We ran PBEsol on the (100) surface plane of monoclinic NPtV3 (C2/m) (17.6 Å film) and found that its work function is 4.91 eV.
We ran HSE06 on the (001) surface of Ru2GeSi (P21) (4.8 Å film) and found that its work function is 4.79 eV.